Computed values

the reaction CoCl2* + SiI3* → CoCl* + SiClI3* on Co/Si-terminated CoSi(100) by harmonic transition-state theory on RPBE//rev-vdW-DF2 (remark: an adsorbate has partly split; only an estimate, as no saddle converged; further bonds break past the saddle) => log10(k_rev/s⁻¹) at 300 °C, per site at unit coverages 12.3
the gas-phase ion-pair formation e⁻ + InMe(AsH3) → In(AsH3)⁺ + CH3⁻ + e⁻ by B2GP-PLYP-D3(BJ)//ωB97X-D3(BJ) (remark: not checked against measurements) => reaction threshold energy from thermochemistry at 0 K 7.45 eV
InGaZnO4 quenched into the amorphous state at 3 K ps⁻¹, O atom (bonded to 2 Ga and 2 Zn; 2.83 Å from the defect) at an O vacancy holding one H (charge +1; as H on metal; the missing O was bonded to 2 In, 1 Ga and 1 Zn; nearest metals In at 2.1 Å, Zn at 2.2 Å, Ga at 2.2 Å, In at 2.8 Å and Ga at 3.3 Å) by DFT (r2SCAN) (remark: not checked against measurements; a learned potential made the glass; includes a lasting rearrangement of the glass; without the cell's charged background, about 0.2 eV higher per unit of positive charge; with the core hole its sign may differ) => initial-state ΔBE(O 1s) vs. the O mean in the defect-free film 0.81 eV, initial-state oxygen 1s core-electron binding energy minus that of the same atom without the defect 0.20 eV
non-crystalline In–Ga–Zn oxide with [In]:[Ga]:[Zn] = 3:2:1, Ga atom (bonded to 5 O; to 4 O without the defect; 2.51 Å from the defect) at interstitial H (charge -1; as a hydroxyl; nearest metals Zn at 2.5 Å, Ga at 2.5 Å, In at 2.7 Å, In at 2.8 Å and Ga at 3.0 Å) by DFT (r2SCAN) (remark: not checked against measurements; a learned potential made the glass; metals trap two of the electrons, and in HSE06 such forms are almost never as stable as charge +1; without the cell's charged background, about 0.2 eV higher per unit of positive charge; with the core hole its sign may differ) => initial-state ΔBE(Ga 1s) vs. the Ga mean in the defect-free film -0.18 eV, initial-state gallium 1s core-electron binding energy minus that of the same atom without the defect -0.15 eV
formerly bare AlN(10-10) after exchanging 4.3 N per nm² for Cl at 3 Cl per N, 0.93 nm² slab cell by r2SCAN+rVV10 (remark: a rebuilt layer, which a real surface needn't reach; from a provisional projection) => initial-state average ICOHP of the back bonds to N left unbroken, for surface Al that gains 1 added Cl neighbors -5.79 eV, post-modification mean ICOHP of surviving back bonds to N at surface Al bonded to 1 added Cl -5.80 eV
SiO2-covered Si3N4, Si atom (bonded to 4 N at 1.67 to 1.82 Å; 3.1 Å from the defect's centre; 6.9 Å into the amorphous Si3N4 from the interface) at an N vacancy (charge +1; 4.6 Å into the amorphous Si3N4 from the interface) in a stack by PBEsol ΔSCF on HSE06 geometries (remark: atoms' shifts narrowly missed their lab check; one small model of the interface; the frozen core made Si's shifts 12% too large in test molecules; not converged with the cell's size) => ΔE_B(Si 2p) relative to the same atom in the defect-free system 0.02 eV, initial-state Si 2p binding energy shift relative to the same atom in the defect-free structure 0.03 eV
tetragonal P42/nmc Hf0.5Zr0.5O2 with La substituting 6.25% of the cation sites and charge-compensating vacancies on 1.56% of the O sites, fully relaxed Hf15Zr15La2O63 supercell, one special quasi-random structure by r2SCAN+rVV10 (remark: not checked against measurements; the tetragonal cell is distorted, and is tetragonal only on average) => computed E_gap (counting any defect levels) 4.49 eV
anatase TiO2 supercell of 12 formula units with 1 Ti replaced by Mg and 1 O vacancy, stress-free P1 structure, lowest-energy arrangement identified, parent anatase axes, a ≤ b by DFT (LDA) (remark: not checked against measurements; an anion lies between two sites, so this means little; includes local shifts around the defects) => average Ti polar off-centering along a 0.004 Å, mean polar off-centring of titanium along the b axis 0.069 Å, average polar displacement of Ti along c 0.051 Å, formal-charge ionic polarization 14.0 μC/cm²
GaAs (F-43m), Zn substituting for Ga at the As core of a 90° Shockley partial, Burgers vector 1/6⟨112⟩, line along ⟨110⟩, glide plane (111), core structure: glide set, with the double-period reconstruction, one defect per 16.0 Å of line by DFT (r2SCAN) (remark: this method missed its lab check in Si; includes the potential of a charged line, which depends on the cell) => defect–dislocation interaction energy at defect charge q = -1, with attraction counted as positive 0.54 eV
an O vacancy near the interface of SiO2 on 4H-SiC(11-20), 4.4 Å into the amorphous SiO2 from interface 1, at a site bonded to 2 Si by hybrid DFT (HSE06) (remark: one site in one model) => total spin moment in charge state 0 0.00 Bohr magnetons, minimum silicon–silicon separation across the vacancy in the 0 charge state 2.35 Å
the reaction WOCl4* → WOCl3* + Cl* on Si-terminated tetragonal WSi2(112) by harmonic transition-state theory on RPBE//rev-vdW-DF2 (remark: the surface itself rearranges; the barrier may be too low, as DFT didn't follow the whole path; the saddle is mainly another motion than the bond's breaking) => log10(k_rev/s⁻¹) at 300 °C, per site at unit coverages 0.5
transition state 2 of the aqueous-phase Ga(OH)2(H2O)-AsH2 + HF reaction (Ga–As scission, cluster model of GaAs), 3 further explicit waters, etchant at 1 mol/L, a path on which the metal first binds the new group; at this point: H transfer by ωB97M-V/SMD//B3LYP-D4 => Wiberg bond index (WBI) for the Ga-As bond to the departing group 0.80, intrinsic atomic orbital partial charge on the central gallium atom 1.19 e, IAO-derived partial atomic charge on the As being displaced 0.13 e